Calculations on Si-site Bi in wurtzite-derived beryllium silicon nitride (1 of 16 replaced) with HSEsol yield a computed width of the largest electronic gap close to EF of 2.612 eV, a computed ε(lowest unoccupied) − ε(highest occupied) of 1.351 eV, a net μ_spin per cell of 1 μB and a largest atomic spin magnetic moment of 0.196 μB.

Calculations on N-site C (site 8 of 8) in ordered Ga0.75Al0.25N (P3m1, trigonal) (12.5% C doping) with PBEsol0 yield a computed width of the largest electronic gap close to EF of 1.777 eV and a computed ε(lowest unoccupied) − ε(highest occupied) of 0.000 eV. When Ga0.75Al0.25N (alloy, amorphous) is measured, the optical gap is 4.1 eV (film, from transmission cutoff near 300 nm, UV-visible transmission).